Simulation summary

1. (10-10)-oriented hexagonal Au3 Rh2 Y3 surface (space group P-62m), d_slab = 12.3 Å: r²SCAN workfunction 3.4 eV
2. Au5Zn2 (space group C2/c), (001) surface, 3.7 Å film: vdW-DF2 (remark: doubtful: it includes the strain energy of another functional's geometry) surface energy per unit area 0.8 J/m2
3. Bi1 Fr1 Zn1, thin (11-20)-oriented layer, ~9 Å thick, outermost Bi replaced by Sb: BEEF-vdW ionization potential (IP) 3.6 eV
4. monoclinic Ba1 In4 Sb2 (space group C2/m), neutral Sb self-interstitial (Sb_i), 28-atom supercell, elemental reference states: HSE (remark: doubtful: it includes the strain energy of another functional's geometry) defect formation energy 1.1 eV
5. tetragonal Al5 Sc2 Zr1 (space group I4/mmm), neutral Zr vacancy (V_Zr), 32-atom supercell, elemental reference states: PET-OMat-S (machine-learned potential) defect formation energy 2.7 eV
6. monoclinic Ba1 O6 W2 (space group C2/m), K-on-Ba substitution (K_Ba), 1 in every 4 substituted: PET-OMAD-S (machine-learned potential) energy of substitution 2.5 eV
7. rhombohedral Au1 Pd2 Si4 (space group R-3m), neutral Pd-on-Si antisite defect (Pd_Si) (6-fold site), 28-atom supercell, elemental reference states: r²SCAN defect formation energy -0.3 eV
8. orthorhombic Al3 Co3 Cu2 Ta1 (space group Amm2): MACE-MPA-0 (machine-learned potential) (remark: doubtful: the cell and its end members may not have kept one structure) excess enthalpy over a mechanical mixture of P-62m CuCoAl and P-62m TaCoAl -14.79 meV per atom
9. LaSc2O4 (space group I41/amd), In substituting for Sc, 1 in 8: GGA-PBEsol electronic DOS in a window of about ±0.4 eV centered on the Fermi energy 0.100 states/eV per atom
10. cubic B6 Co21 Mn2 (space group Fm-3m): SOGGA11 (remark: doubtful: it includes the strain energy of another functional's geometry) formation energy per atom -0.1 eV atom⁻¹
11. O1-NiO2 (space group P-3m1), Ti-on-Ni substitution (Ti_Ni), 1 in every 9 substituted: rev-vdW-DF2 energy of substitution -5.9 eV
12. monoclinic La1 N3 Ta1 Zr1 (space group P21/m): r²SCAN unit-cell edge length a 5.803 Å, unit-cell parameter b 3.317 Å, unit-cell edge length c 8.566 Å